Formula & Space group & System & Theory & Thermal expansion anisotropy (α_max − α_min along the cell axes) from 300 K to 1600 K in MD with a universal potential [ppm/°C] \\
\hline
CeLa2O10Ti2Y & No. 6 & temperature: 1600 & PET-OMat & 24.0 \\
Pt2ZrIn & P63/mmc & temperature: 1600 & PET-MAD & 1.1 \\
Al8CN4O4 & No. 1 & temperature: 1600 & PET-MAD & 1.4 \\
N10Na2Zr7 & No. 12 & temperature: 1600 & PET-MAD & 2.9 \\
CoMnTi & No. 74 & temperature: 1600 & PET-OMat & 9.6 \\
OsRuSi2 & No. 225 & temperature: 1600 & PET-MAD & 0.0 \\